Computed values

pristine Ru(0001), reaction Ru(tmm)(CO)3 → C7H5O3Ru* + H* (by C-H scission; Ru(tmm)(CO)3 = tricarbonyl(trimethylenemethane)ruthenium), supercell area 1.01 nm², p_gas = 10 Pa | transition-state theory on r2SCAN+rVV10 (remark: this method missed its lab check on sticking probabilities; with estimated vibrations) | log10 of the rate constant of the reverse reaction in s⁻¹ at 250 °C: 6.9 | log10 γ (γ = reaction probability per collision) at 250 °C: 0.0
pristine W(110), reaction C4H9* + NH3 → C4H10 + NH2* at a full inhibitor layer of butanethiol (bound by BuSH → C4H9* + S* + ½ H2; 2.7 per nm²), supercell area 1.48 nm², p_gas = 10 Pa | transition-state theory on r2SCAN+rVV10 (remark: this method missed its lab check on layers' densities and losses) | log10 of the rate constant of the reverse reaction in s⁻¹ at 250 °C: -4.5 | Ea,des of the gaseous product at 250 °C (Arrhenius): 0.41 eV | log10 of the prefactor of desorption of the gaseous product in s⁻¹ at 250 °C: 15.6 | log10 of the desorption rate constant of the gaseous product in s⁻¹ at 250 °C: 11.7 | log10 γ (γ = reaction probability per collision) at 250 °C: -10.0
TiN(111) with a full monolayer of O at the next-layer N lattice sites and 1/3 ML H bonded to O, reaction O-H* + WF6 → O-WF5* + HF, supercell area 0.93 nm², p_gas = 10 Pa | transition-state theory on optB88-vdW//r2SCAN+rVV10 (remark: r2SCAN+rVV10 missed its lab check on sticking probabilities) | log10 of the rate constant of the reverse reaction in s⁻¹ at 250 °C: 8.1 | log10 γ (γ = reaction probability per collision) at 250 °C: -2.7
pristine Mo(110), reaction Hf(NMe2)4 → C8H23HfN4* + H* (by C-H scission; Hf(NMe2)4 = tetrakis(dimethylamido)hafnium) at a full inhibitor layer of butanal (bound by butanal → C4H7O* + ½ H2; 5.9 per nm²), supercell area 1.54 nm², p_gas = 10 Pa | transition-state theory on optB88-vdW//r2SCAN+rVV10 (remark: not checked against measurements; a higher saddle may lie on the way; a product has no bond to the surface, and might desorb; with estimated vibrations) | log10 of the rate constant of the reverse reaction in s⁻¹ at 250 °C: -6.8
a-HfO₂ (6.7 OH/nm²), reaction [C2H5O]* + HfCl4 → Cl* + [C2H5O]HfCl3 at a full inhibitor layer of ethanol (bound by EtOH + OH* → C2H5O* + H2O; 5.9 per nm²), supercell area 1.19 nm², p_gas = 10 Pa | transition-state theory on HSE06-D3(BJ)//r2SCAN+rVV10 (remark: not checked against measurements; from a constrained structure, not a true saddle; in the adsorbed product the ligand only bridges to the surface; one patch of a glass that a learned potential made; the top may be a constrained point on the way into the layer; with estimated vibrations) | log10 of the rate constant of the reverse reaction in s⁻¹ at 250 °C: 2.5
a-Al₂O₃ (7.2 OH/nm²), reaction OH* + PhPO3H2 → C6H6O3P* + H2O (PhPO3H2 = phenylphosphonic acid), supercell area 1.11 nm², p_gas = 10 Pa | transition-state theory on rev-vdW-DF2//r2SCAN+rVV10 (remark: this method missed its lab check on sticking probabilities; one patch of a glass that a learned potential made; the slab has a lower form; with estimated vibrations) | log10 of the rate constant of the reverse reaction in s⁻¹ at 250 °C: 9.7 | log10 γ (γ = reaction probability per collision) at 250 °C: 0.0